Calculated properties

| Crystal | Symmetry | Theory | Hole effective mass (harmonic mean over directions) [m_0] |
|---|---|---|---|
| SiBiTe3 | P-31m | HSE06+D3(BJ) | 0.289 |